Compound	Symmetry	System	Theory	Remark	Substitution energy E$_{sub}$ [eV]
orthorhombic Al$_{3}$PtTaTi	No. 38	Pt-site Au (Au$_{\mathrm{Pt}}$), 1 out of 6	WC	doubtful: it includes the strain energy of another functional's geometry	0.87
Pd2InSb	P-6m2	Sn substituting for In, 1 in 8	r²SCAN	-	-0.02
tetragonal digallium pentatelluride (Ga$_{2}$Te$_{5}$)	No. 87	Te-site W (W$_{\mathrm{Te}}$) (4-fold site), 1 out of 20	HSE06	-	2.57
tetragonal Ag$_{8}$Ni	No. 139	Ag-site Au (Au$_{\mathrm{Ag}}$) (next to 10 Ag and 2 Ni), 1 out of 24	PBEsol	-	-0.24